Crystal  Space group  Case  Theory  Result
ordered Ge0.4Si0.6O2  C2  -  DFT (PBE)  enthalpy of formation -2.3 eV/atom
copper aluminum iodide (CuAlI4)  -  two-dimensional crystal, strained +0.5% along both in-plane axes  HSE03  computed direct band gap 1.768 eV
Cr2OTeI2  Pmm2  -  hybrid DFT (HSE06)  net spin moment 1.0 μB/atom
Hg2ZnSe2Te  Immm  -  DFT (PBEsol)  volume per atom 23 Å³/atom